DFT results

r2SCAN meta-GGA run on Cd7MgO8 (P3m1) finished: cell volume per atom = 15.6 A^3/atom
RPBE run on InCoSc2 (001) (P4/mmm) finished: RPBE adsorption energy of H = -0.64 eV, RPBE Ead(OH) = -1.78 eV, relative adsorption energy Ead(H) − Ead(OH) at the RPBE level = 1.14 eV
r²SCAN, against HSE06's band edges run on zinc-blende AlP (F-43m), Pd on Al's site finished: defect donor level below the conduction band edge = 1.59 eV, acceptor level position above Ev = 1.24 eV, peak emission energy Eem of the defect = 1.09 eV, classical capture barrier = 1.96 eV
r²SCAN+rVV10, against HSE06's band edges run on ZnCdTe2 (I-42d), Pb at the Te position (PbTe) finished: defect donor level below the conduction band edge = 1.20 eV, acceptor level position above Ev = 0.98 eV, distance of the deepest charge transition level from the closer band edge = 0.90 eV